{"formula": "CsPb2Cl5", "sg": "Immm", "case": "neutral Cs vacancy, 32-atom cell, from the pure elements", "xc": "r2SCAN", "formation enthalpy [eV]": 5.41}